First-principles data

## Ni3P2Se8 [P-3m1]
HSE06 hybrid DFT results
calculated layer band gap: 1.89 eV

## SiP [P-3m1]
HSE06 hybrid DFT results
calculated layer band gap: 2.41 eV

## SrHg2Cl6 [C2/m]
HSE06 hybrid DFT results
calculated layer band gap: 3.52 eV

## ZrTeS [R3m]
r2SCAN+rVV10 results
calculated layer band gap: 0.18 eV
calculated layer least direct gap: 0.56 eV
calculated layer band gap with spin-orbit coupling: 0.00 eV